BN [F-43m], Co on B's site, charge -1, 3 unpaired electrons, no free-carrier scattering, 1e20 defects/cm³ / PBEsol (partly with r2SCAN force constants) + T-matrix and Boltzmann transport (remark: the same calculation in r2SCAN missed its lab check on dopants that give free carriers; leaves out scattering by the defect's spin or reorientation) / mode-averaged phonon scattering rate at 3 THz due solely to defect-induced mass disorder: 0.42 ns⁻¹ / mode-averaged phonon scattering rate at 4 THz due solely to defect-induced mass disorder: 1.6 ns⁻¹ / mode-averaged phonon scattering rate at 6 THz due solely to defect-induced mass disorder: 16 ns⁻¹ / mode-averaged phonon scattering rate at 8 THz due solely to defect-induced mass disorder: 170 ns⁻¹ / mode-averaged phonon scattering rate at 12 THz due solely to defect-induced mass disorder: 130 ns⁻¹ / mode-averaged phonon scattering rate at 16 THz due solely to defect-induced mass disorder: 70 ns⁻¹
cubic BAs, Zn dopant on a B site, defect charge -1, concentration 1e20 cm⁻³, carrier-phonon scattering not included / HSE06 (partly with r2SCAN force constants) + T-matrix and Boltzmann transport (remark: the same calculation in r2SCAN missed its lab check on dopants that give free carriers) / mode-averaged phonon scattering rate at 1.5 THz due solely to defect-induced mass disorder: 0.13 ns⁻¹ / mode-averaged phonon scattering rate at 2 THz due solely to defect-induced mass disorder: 0.46 ns⁻¹ / mode-averaged phonon scattering rate at 3 THz due solely to defect-induced mass disorder: 3.8 ns⁻¹ / mode-averaged phonon scattering rate at 4 THz due solely to defect-induced mass disorder: 28 ns⁻¹ / mode-averaged phonon scattering rate at 6 THz due solely to defect-induced mass disorder: 22 ns⁻¹ / mode-averaged phonon scattering rate at 8 THz due solely to defect-induced mass disorder: 11 ns⁻¹
diamond cubic Si, substitutional Ir atom, neutral charge state, 1 unpaired electron, defect concentration 1 × 10²⁰ cm⁻³ / HSE06 (partly with r2SCAN force constants) + T-matrix and Boltzmann transport (remark: the same calculation in r2SCAN missed its lab check; leaves out scattering by the defect's spin or reorientation; rough, as its electronic state depends on the k-points) / mode-averaged phonon scattering rate at 1 THz due solely to defect-induced mass disorder: 1.2 ns⁻¹ / mode-averaged phonon scattering rate at 1.5 THz due solely to defect-induced mass disorder: 11 ns⁻¹ / mode-averaged phonon scattering rate at 2 THz due solely to defect-induced mass disorder: 120 ns⁻¹ / mode-averaged phonon scattering rate at 3 THz due solely to defect-induced mass disorder: 160 ns⁻¹ / mode-averaged phonon scattering rate at 4 THz due solely to defect-induced mass disorder: 76 ns⁻¹ / mode-averaged phonon scattering rate at 6 THz due solely to defect-induced mass disorder: 73 ns⁻¹
4H-SiC, Fe dopant on a C site, polytype 4H, Fe relaxed away from the quasi-cubic C position, resembling a vacancy–interstitial pair, 1×10²⁰ neutral defects per cm³ / HSE06 (partly with r2SCAN force constants) + T-matrix and Boltzmann transport (remark: the same calculation in r2SCAN missed its lab check; from a small supercell, whose images affect the defect strongly) / mode-averaged phonon scattering rate at 2 THz due solely to defect-induced mass disorder: 0.19 ns⁻¹ / mode-averaged phonon scattering rate at 3 THz due solely to defect-induced mass disorder: 1.1 ns⁻¹ / mode-averaged phonon scattering rate at 4 THz due solely to defect-induced mass disorder: 4.7 ns⁻¹ / mode-averaged phonon scattering rate at 6 THz due solely to defect-induced mass disorder: 61 ns⁻¹ / mode-averaged phonon scattering rate at 8 THz due solely to defect-induced mass disorder: 120 ns⁻¹ / mode-averaged phonon scattering rate at 12 THz due solely to defect-induced mass disorder: 49 ns⁻¹
zinc-blende AlP [F-43m], Mo on Al's site, charge +1, 2 unpaired electrons, no free-carrier scattering, 1e20 defects/cm³ / PBEsol (partly with r2SCAN force constants) + T-matrix and Boltzmann transport (remark: the same calculation in r2SCAN missed its lab check on dopants that give free carriers; leaves out scattering by the defect's spin or reorientation) / mode-averaged phonon scattering rate at 1 THz due solely to defect-induced mass disorder: 0.33 ns⁻¹ / mode-averaged phonon scattering rate at 1.5 THz due solely to defect-induced mass disorder: 2.6 ns⁻¹ / mode-averaged phonon scattering rate at 2 THz due solely to defect-induced mass disorder: 18 ns⁻¹ / mode-averaged phonon scattering rate at 3 THz due solely to defect-induced mass disorder: 120 ns⁻¹ / mode-averaged phonon scattering rate at 4 THz due solely to defect-induced mass disorder: 48 ns⁻¹ / mode-averaged phonon scattering rate at 6 THz due solely to defect-induced mass disorder: 35 ns⁻¹
diamond (C), substitutional Pt atom, defect charge +2, concentration 1e20 cm⁻³, carrier-phonon scattering not included / PBEsol (partly with r2SCAN force constants) + T-matrix and Boltzmann transport (remark: the same calculation in r2SCAN missed its lab check on dopants that give free carriers; from a small supercell, whose images affect the defect strongly) / mode-averaged phonon scattering rate at 4 THz due solely to defect-induced mass disorder: 38 ns⁻¹ / mode-averaged phonon scattering rate at 6 THz due solely to defect-induced mass disorder: 1500 ns⁻¹ / mode-averaged phonon scattering rate at 8 THz due solely to defect-induced mass disorder: 190 ns⁻¹ / mode-averaged phonon scattering rate at 12 THz due solely to defect-induced mass disorder: 69 ns⁻¹ / mode-averaged phonon scattering rate at 16 THz due solely to defect-induced mass disorder: 54 ns⁻¹ / mode-averaged phonon scattering rate at 24 THz due solely to defect-induced mass disorder: 80 ns⁻¹
rhombohedral zinc indium gallium oxide ZnInGaO4 [No. 160], Li dopant on a Ga site, ordered cell, defect charge -2, defect density 1e20 cm⁻³, scattering by free carriers not included / PBEsol (partly with r2SCAN force constants) + T-matrix and Boltzmann transport (remark: the same calculation in r2SCAN missed its lab check on dopants that give free carriers; the real, disordered material conducts heat much less well) / mode-averaged phonon scattering rate at 0.5 THz due solely to defect-induced mass disorder: 0.0049 ns⁻¹ / mode-averaged phonon scattering rate at 1 THz due solely to defect-induced mass disorder: 0.072 ns⁻¹ / mode-averaged phonon scattering rate at 1.5 THz due solely to defect-induced mass disorder: 0.36 ns⁻¹ / mode-averaged phonon scattering rate at 2 THz due solely to defect-induced mass disorder: 0.95 ns⁻¹ / mode-averaged phonon scattering rate at 3 THz due solely to defect-induced mass disorder: 2.0 ns⁻¹ / mode-averaged phonon scattering rate at 4 THz due solely to defect-induced mass disorder: 6.1 ns⁻¹
zinc-blende GaAs [F-43m], Y on Ga's site, neutral, 1e20 defects/cm³ / HSE06 (partly with r2SCAN force constants) + T-matrix and Boltzmann transport (remark: the same calculation in r2SCAN missed its lab check; from a small supercell, whose images affect the defect strongly) / mode-averaged phonon scattering rate at 0.5 THz due solely to defect-induced mass disorder: 0.00081 ns⁻¹ / mode-averaged phonon scattering rate at 1 THz due solely to defect-induced mass disorder: 0.017 ns⁻¹ / mode-averaged phonon scattering rate at 1.5 THz due solely to defect-induced mass disorder: 0.14 ns⁻¹ / mode-averaged phonon scattering rate at 2 THz due solely to defect-induced mass disorder: 1.4 ns⁻¹ / mode-averaged phonon scattering rate at 3 THz due solely to defect-induced mass disorder: 2.6 ns⁻¹ / mode-averaged phonon scattering rate at 4 THz due solely to defect-induced mass disorder: 0.42 ns⁻¹
AlSb [F-43m], Cu on Al's site, charge -2, no free-carrier scattering, 1e20 defects/cm³ / r2SCAN + T-matrix and Boltzmann transport (remark: this method missed its lab check on dopants that give free carriers) / mode-averaged phonon scattering rate at 0.5 THz due solely to defect-induced mass disorder: 0.0063 ns⁻¹ / mode-averaged phonon scattering rate at 1 THz due solely to defect-induced mass disorder: 0.14 ns⁻¹ / mode-averaged phonon scattering rate at 1.5 THz due solely to defect-induced mass disorder: 2.0 ns⁻¹ / mode-averaged phonon scattering rate at 2 THz due solely to defect-induced mass disorder: 7.9 ns⁻¹ / mode-averaged phonon scattering rate at 3 THz due solely to defect-induced mass disorder: 5.0 ns⁻¹
wurtzite GaN [P63mc], Ca on Ga's site, charge -1, no free-carrier scattering, 1e20 defects/cm³ / PBEsol (partly with r2SCAN force constants) + T-matrix and Boltzmann transport (remark: the same calculation in r2SCAN missed its lab check on dopants that give free carriers) / mode-averaged phonon scattering rate at 1 THz due solely to defect-induced mass disorder: 0.0086 ns⁻¹ / mode-averaged phonon scattering rate at 1.5 THz due solely to defect-induced mass disorder: 0.044 ns⁻¹ / mode-averaged phonon scattering rate at 2 THz due solely to defect-induced mass disorder: 0.14 ns⁻¹ / mode-averaged phonon scattering rate at 3 THz due solely to defect-induced mass disorder: 0.75 ns⁻¹ / mode-averaged phonon scattering rate at 4 THz due solely to defect-induced mass disorder: 3.3 ns⁻¹ / mode-averaged phonon scattering rate at 6 THz due solely to defect-induced mass disorder: 25 ns⁻¹
MgO [Fm-3m], C on Mg's site, charge -2, 2 unpaired electrons, C relaxed off the site, like an interstitial beside a vacancy, no free-carrier scattering, 1e20 defects/cm³ / r2SCAN + T-matrix and Boltzmann transport (remark: this method missed its lab check on dopants that give free carriers; leaves out scattering by the defect's spin or reorientation) / mode-averaged phonon scattering rate at 2 THz due solely to defect-induced mass disorder: 0.022 ns⁻¹ / mode-averaged phonon scattering rate at 3 THz due solely to defect-induced mass disorder: 0.11 ns⁻¹ / mode-averaged phonon scattering rate at 4 THz due solely to defect-induced mass disorder: 0.36 ns⁻¹ / mode-averaged phonon scattering rate at 6 THz due solely to defect-induced mass disorder: 1.9 ns⁻¹ / mode-averaged phonon scattering rate at 8 THz due solely to defect-induced mass disorder: 8.3 ns⁻¹ / mode-averaged phonon scattering rate at 12 THz due solely to defect-induced mass disorder: 14 ns⁻¹
zinc-blende InP [F-43m], Ru on In's site, charge +1, no free-carrier scattering, 1e20 defects/cm³ / HSE06 (partly with r2SCAN force constants) + T-matrix and Boltzmann transport (remark: the same calculation in r2SCAN missed its lab check on dopants that give free carriers; from a small supercell, whose images affect the defect strongly) / mode-averaged phonon scattering rate at 0.5 THz due solely to defect-induced mass disorder: 0.00066 ns⁻¹ / mode-averaged phonon scattering rate at 1 THz due solely to defect-induced mass disorder: 0.014 ns⁻¹ / mode-averaged phonon scattering rate at 1.5 THz due solely to defect-induced mass disorder: 0.14 ns⁻¹ / mode-averaged phonon scattering rate at 2 THz due solely to defect-induced mass disorder: 1.2 ns⁻¹ / mode-averaged phonon scattering rate at 3 THz due solely to defect-induced mass disorder: 2.7 ns⁻¹
β-Ga2O3 [No. 12], Er dopant on a Ga site, octahedral Ga position, charge q = 0, defect density 1e20 cm⁻³ / PBEsol (partly with r2SCAN force constants) + T-matrix and Boltzmann transport (remark: the same calculation in r2SCAN missed its lab check) / mode-averaged phonon scattering rate at 1.5 THz due solely to defect-induced mass disorder: 1.4 ns⁻¹ / mode-averaged phonon scattering rate at 2 THz due solely to defect-induced mass disorder: 8.2 ns⁻¹ / mode-averaged phonon scattering rate at 3 THz due solely to defect-induced mass disorder: 63 ns⁻¹ / mode-averaged phonon scattering rate at 4 THz due solely to defect-induced mass disorder: 46 ns⁻¹ / mode-averaged phonon scattering rate at 6 THz due solely to defect-induced mass disorder: 20 ns⁻¹
diamond-cubic Ge, substitutional In atom, defect charge -1, concentration 1e20 cm⁻³, carrier-phonon scattering not included / HSE06 (partly with r2SCAN force constants) + T-matrix and Boltzmann transport (remark: the same calculation in r2SCAN missed its lab check on dopants that give free carriers) / mode-averaged phonon scattering rate at 0.5 THz due solely to defect-induced mass disorder: 0.0036 ns⁻¹ / mode-averaged phonon scattering rate at 1 THz due solely to defect-induced mass disorder: 0.071 ns⁻¹ / mode-averaged phonon scattering rate at 1.5 THz due solely to defect-induced mass disorder: 0.59 ns⁻¹ / mode-averaged phonon scattering rate at 2 THz due solely to defect-induced mass disorder: 6.3 ns⁻¹ / mode-averaged phonon scattering rate at 3 THz due solely to defect-induced mass disorder: 7.2 ns⁻¹ / mode-averaged phonon scattering rate at 4 THz due solely to defect-induced mass disorder: 3.0 ns⁻¹
wurtzite ZnO [No. 186], N dopant on an O site, defect charge -1, concentration 1e20 cm⁻³, carrier-phonon scattering not included / HSE06 (partly with r2SCAN force constants) + T-matrix and Boltzmann transport (remark: the same calculation in r2SCAN missed its lab check on dopants that give free carriers; the longest shear waves are probably too slow) / mode-averaged phonon scattering rate at 0.5 THz due solely to defect-induced mass disorder: 9.8e-06 ns⁻¹ / mode-averaged phonon scattering rate at 1 THz due solely to defect-induced mass disorder: 0.00014 ns⁻¹
wurtzite AlN, Fe dopant on an Al site, neutral charge state, spin moment 5 μ_B, defect density 1×10²⁰ cm⁻³ / PBEsol (partly with r2SCAN force constants) + T-matrix and Boltzmann transport (remark: the same calculation in r2SCAN missed its lab check; leaves out scattering by the defect's spin or reorientation) / mode-averaged phonon scattering rate at 2 THz due solely to defect-induced mass disorder: 0.17 ns⁻¹ / mode-averaged phonon scattering rate at 3 THz due solely to defect-induced mass disorder: 1.1 ns⁻¹ / mode-averaged phonon scattering rate at 4 THz due solely to defect-induced mass disorder: 4.7 ns⁻¹ / mode-averaged phonon scattering rate at 6 THz due solely to defect-induced mass disorder: 69 ns⁻¹ / mode-averaged phonon scattering rate at 8 THz due solely to defect-induced mass disorder: 47 ns⁻¹ / mode-averaged phonon scattering rate at 12 THz due solely to defect-induced mass disorder: 37 ns⁻¹
bromellite (BeO), As dopant on an O site, defect charge -1, concentration 1e20 cm⁻³, carrier-phonon scattering not included / r2SCAN + T-matrix and Boltzmann transport (remark: this method missed its lab check on dopants that give free carriers; the change in the bonds probably reaches beyond the atoms calculated) / mode-averaged phonon scattering rate at 3 THz due solely to defect-induced mass disorder: 3.2 ns⁻¹ / mode-averaged phonon scattering rate at 4 THz due solely to defect-induced mass disorder: 16 ns⁻¹ / mode-averaged phonon scattering rate at 6 THz due solely to defect-induced mass disorder: 280 ns⁻¹ / mode-averaged phonon scattering rate at 8 THz due solely to defect-induced mass disorder: 150 ns⁻¹ / mode-averaged phonon scattering rate at 12 THz due solely to defect-induced mass disorder: 54 ns⁻¹ / mode-averaged phonon scattering rate at 16 THz due solely to defect-induced mass disorder: 77 ns⁻¹
beta-Si3N4, H dopant on a N site, +2 charged defects on the threefold-axis N site (2c), 1×10^20 per cm³, phonon scattering by free carriers not included / HSE06 (partly with r2SCAN force constants) + T-matrix and Boltzmann transport (remark: the same calculation in r2SCAN missed its lab check on dopants that give free carriers; this method makes the pure crystal's conductivity far too high; rough, as a distortion around the defect is nearly unstable) / mode-averaged phonon scattering rate at 2 THz due solely to defect-induced mass disorder: 0.026 ns⁻¹ / mode-averaged phonon scattering rate at 3 THz due solely to defect-induced mass disorder: 0.17 ns⁻¹ / mode-averaged phonon scattering rate at 4 THz due solely to defect-induced mass disorder: 0.33 ns⁻¹ / mode-averaged phonon scattering rate at 6 THz due solely to defect-induced mass disorder: 2.1 ns⁻¹ / mode-averaged phonon scattering rate at 8 THz due solely to defect-induced mass disorder: 9.4 ns⁻¹ / mode-averaged phonon scattering rate at 12 THz due solely to defect-induced mass disorder: 16 ns⁻¹
rutile SnO2, P dopant on a Sn site, defect charge +1, concentration 1e20 cm⁻³, carrier-phonon scattering not included / HSE06 (partly with r2SCAN force constants) + T-matrix and Boltzmann transport (remark: the same calculation in r2SCAN missed its lab check on dopants that give free carriers) / mode-averaged phonon scattering rate at 1.5 THz due solely to defect-induced mass disorder: 0.39 ns⁻¹ / mode-averaged phonon scattering rate at 2 THz due solely to defect-induced mass disorder: 1.2 ns⁻¹ / mode-averaged phonon scattering rate at 3 THz due solely to defect-induced mass disorder: 7.0 ns⁻¹ / mode-averaged phonon scattering rate at 4 THz due solely to defect-induced mass disorder: 26 ns⁻¹ / mode-averaged phonon scattering rate at 6 THz due solely to defect-induced mass disorder: 57 ns⁻¹ / mode-averaged phonon scattering rate at 8 THz due solely to defect-induced mass disorder: 33 ns⁻¹
zinc blende GaP [No. 216], Na dopant on a Ga site, defect charge -2, concentration 1e20 cm⁻³, carrier-phonon scattering not included / r2SCAN + T-matrix and Boltzmann transport (remark: this method missed its lab check on dopants that give free carriers) / mode-averaged phonon scattering rate at 0.5 THz due solely to defect-induced mass disorder: 0.0040 ns⁻¹ / mode-averaged phonon scattering rate at 1 THz due solely to defect-induced mass disorder: 0.068 ns⁻¹ / mode-averaged phonon scattering rate at 1.5 THz due solely to defect-induced mass disorder: 0.37 ns⁻¹ / mode-averaged phonon scattering rate at 2 THz due solely to defect-induced mass disorder: 1.4 ns⁻¹ / mode-averaged phonon scattering rate at 3 THz due solely to defect-induced mass disorder: 13 ns⁻¹
zinc blende InAs [No. 216], Zn dopant on an In site, defect charge -1, concentration 1e20 cm⁻³, carrier-phonon scattering not included / HSE06 (partly with r2SCAN force constants) + T-matrix and Boltzmann transport (remark: the same calculation in r2SCAN missed its lab check on dopants that give free carriers; the change in the bonds probably reaches beyond the atoms calculated) / mode-averaged phonon scattering rate at 0.5 THz due solely to defect-induced mass disorder: 0.010 ns⁻¹ / mode-averaged phonon scattering rate at 1 THz due solely to defect-induced mass disorder: 0.23 ns⁻¹ / mode-averaged phonon scattering rate at 1.5 THz due solely to defect-induced mass disorder: 2.9 ns⁻¹ / mode-averaged phonon scattering rate at 2 THz due solely to defect-induced mass disorder: 16 ns⁻¹
zinc blende BP, As dopant on a P site, electrically neutral, 1x10^20 defects/cc / PBEsol (partly with r2SCAN force constants) + T-matrix and Boltzmann transport (remark: the same calculation in r2SCAN missed its lab check) / mode-averaged phonon scattering rate at 1.5 THz due solely to defect-induced mass disorder: 0.083 ns⁻¹ / mode-averaged phonon scattering rate at 2 THz due solely to defect-induced mass disorder: 0.29 ns⁻¹ / mode-averaged phonon scattering rate at 3 THz due solely to defect-induced mass disorder: 2.0 ns⁻¹ / mode-averaged phonon scattering rate at 4 THz due solely to defect-induced mass disorder: 11 ns⁻¹ / mode-averaged phonon scattering rate at 6 THz due solely to defect-induced mass disorder: 160 ns⁻¹ / mode-averaged phonon scattering rate at 8 THz due solely to defect-induced mass disorder: 73 ns⁻¹
corundum (Al2O3), Ta dopant on an Al site, defect charge +2, concentration 1e20 cm⁻³, carrier-phonon scattering not included / r2SCAN + T-matrix and Boltzmann transport (remark: this method missed its lab check on dopants that give free carriers) / mode-averaged phonon scattering rate at 2 THz due solely to defect-induced mass disorder: 4.0 ns⁻¹ / mode-averaged phonon scattering rate at 3 THz due solely to defect-induced mass disorder: 61 ns⁻¹ / mode-averaged phonon scattering rate at 4 THz due solely to defect-induced mass disorder: 560 ns⁻¹ / mode-averaged phonon scattering rate at 6 THz due solely to defect-induced mass disorder: 88 ns⁻¹ / mode-averaged phonon scattering rate at 8 THz due solely to defect-induced mass disorder: 70 ns⁻¹ / mode-averaged phonon scattering rate at 12 THz due solely to defect-induced mass disorder: 43 ns⁻¹